DFT results

We ran SCAN+rVV10 on neutral platinum on the aluminum site (PtAl) in trigonal HfPtAl [P31m, no. 157] (pure-element reservoirs, 27-atom supercell) (remark: doubtful: it includes the strain energy of another functional's geometry) and found that its E_form is -0.21 eV. We ran HSE06 on a neutral silicon monovacancy (VSi) (site 2 of 6) in triclinic SnSi6C2Ge5 [P1, no. 1] (pure-element reservoirs, 28-atom supercell) (remark: doubtful: it includes the strain energy of another functional's geometry) and found that its E_form is 1.38 eV. When a neutral B interstitial in Sr2AuIn7 [P4mm] (30-atom cell, from the pure elements) is calculated with GGA-PBEsol, the E_form is 2.74 eV. We ran MS-B86bl on neutral yttrium on the platinum site (YPt) (site 4 of 4) in trigonal CaY3Pt8 [P3m1, no. 156] (pure-element reservoirs, 36-atom supercell) (remark: doubtful: it includes the strain energy of another functional's geometry) and found that its E_form is 1.32 eV. We ran HSE06 on a neutral hafnium monovacancy (VHf) (6-fold site) in hexagonal Hf3C2Si [P63/mmc, no. 194] (pure-element reservoirs, 36-atom supercell) (remark: doubtful: it includes the strain energy of another functional's geometry) and found that its E_form is 7.93 eV. When a neutral silicon monovacancy (VSi) (next to 3 Ge and 1 Si) in rhombohedral Sn4GeSi3 [R3m, no. 160] (pure-element reservoirs, 32-atom supercell) is calculated with HSE06 (remark: doubtful: it includes the strain energy of another functional's geometry), the E_form is 2.05 eV. When a neutral Cu vacancy (6-fold site) in CaCu7O12 [Im-3] (40-atom cell, from the pure elements) is calculated with HSE06 (remark: doubtful: it includes the strain energy of another functional's geometry), the E_form is 4.17 eV. When a neutral nitrogen monovacancy (VN) (next to 4 Ti and 2 Zr) in tetragonal CrTi2ZrN4 [P4/mmm, no. 123] (pure-element reservoirs, 32-atom supercell) is calculated with r2SCAN+rVV10, the E_form is 3.33 eV. When a neutral mercury monovacancy (VHg) (site 3 of 3) in orthorhombic Cd2Hg3S3Se2 [Imm2, no. 44] (pure-element reservoirs, 30-atom supercell) is calculated with PET-OMAD-S (machine-learned potential), the E_form is 2.42 eV. We ran MACE-MPA-0 (machine-learned potential) on a neutral Cu interstitial in CaMg2Cu2 [I4/mmm] (25-atom cell, from the pure elements) and found that its E_form is 0.90 eV. When a neutral indium monovacancy (VIn) (site 4 of 5) in trigonal Pd2Ni2AgIn5 [P3m1, no. 156] (pure-element reservoirs, 30-atom supercell) is calculated with r²SCAN, the E_form is 2.04 eV. When neutral lithium on the manganese site (LiMn) in cubic LiCu3MnS4 [P-43m, no. 215] (pure-element reservoirs, 36-atom supercell) is calculated with SevenNet-0 (machine-learned potential), the E_form is -0.13 eV.